Simulation summary

crystal & system & method & remark & result \\
\hline
amorphous phase of In-Ga-Zn-O with 1:1:2 cation stoichiometry & Ga atom (bonded to 4 O; 3.26 Å from the defect) at interstitial H (charge -1; as H on metal; nearest metals Zn at 1.8 Å, In at 1.9 Å, Zn at 2.9 Å, Ga at 3.0 Å and Zn at 3.2 Å) & LAK on r²SCAN geometries & such values missed their lab check; a learned potential made the glass; usually not the lowest form at this charge & ⁷¹Ga quadrupole coupling constant (C_Q) 11.3 MHz \\
low-density a-InGaZnO$_4$ (ρ = 5.24 g/cm³) & Ga atom (bonded to 4 O; 3.82 Å from the defect) at interstitial H (charge -1; as H on metal; nearest metals Ga at 1.6 Å, Zn at 1.8 Å, Ga at 3.0 Å, Zn at 3.2 Å and Ga at 3.3 Å) & r²SCAN & such values missed their lab check; a learned potential made the glass; usually not the lowest form at this charge & ⁷¹Ga quadrupole coupling constant (C_Q) 9.9 MHz; EFG tensor asymmetry 0.25 \\
amorphous In-Ga-Zn oxide (In:Ga:Zn = 1:4:1) & Ga atom (neighbours O at 1.84, 1.85 and 1.87 Å; H at 1.55 Å; nearest metal Zn at 2.94 Å; 1.55 Å from the defect) at interstitial H (charge -1; as H on metal; nearest metals Ga at 1.5 Å, Zn at 1.7 Å, Ga at 2.9 Å, Ga at 3.3 Å and Ga at 3.4 Å) & r²SCAN & such values missed their lab check; a learned potential made the glass; usually not the lowest form at this charge; the sign means little, as η is near 1 & ⁷¹Ga quadrupole coupling constant (C_Q) 10.5 MHz; EFG tensor asymmetry 0.94 \\
amorphous phase of In-Ga-Zn-O with 1:3:2 cation stoichiometry & Ga atom (bonded to 4 O; 3.06 Å from the defect) at an O vacancy holding two H (charge 0; as two H on metals; the missing O was bonded to 2 In and 1 Ga; nearest metals In at 1.8 Å, Ga at 1.8 Å, In at 2.3 Å, Ga at 3.1 Å and Ga at 3.2 Å) & LAK on r²SCAN geometries & such values missed their lab check; a learned potential made the glass & ⁷¹Ga quadrupole coupling constant (C_Q) 12.6 MHz \\
amorphous phase of In-Ga-Zn-O with 2:2:1 cation stoichiometry & Ga atom (bonded to 4 O at 1.82 to 1.88 Å), no defects, quench #2 & HSE06 on r²SCAN geometries & such values missed their lab check; a learned potential made the glass & ⁷¹Ga quadrupole coupling constant (C_Q) -14.3 MHz \\
amorphous Ga2O3 & Ga atom (bonded to 5 O; 3.33 Å from the defect) at an O vacancy holding two H (charge +2; as one H on metal and a hydroxyl; the missing O was bonded to 3 Ga; nearest metals Ga at 1.8 Å, Ga at 1.8 Å, Ga at 2.6 Å, Ga at 3.1 Å and Ga at 3.5 Å) & r²SCAN & such values missed their lab check; a learned potential made the glass & ⁷¹Ga quadrupole coupling constant (C_Q) -20.1 MHz; EFG tensor asymmetry 0.34 \\
amorphous In-Ga oxide (In:Ga = 1:2) & Ga atom (bonded to 4 O; to 6 O without the defect; 2.32 Å from the defect) at an O vacancy (charge 0; the missing O was bonded to 4 Ga; nearest metals Ga at 1.8 Å, Ga at 2.1 Å, Ga at 2.3 Å, Ga at 2.3 Å and Ga at 3.2 Å) & LAK on r²SCAN geometries & such values missed their lab check; a learned potential made the glass & ⁷¹Ga quadrupole coupling constant (C_Q) 28.0 MHz \\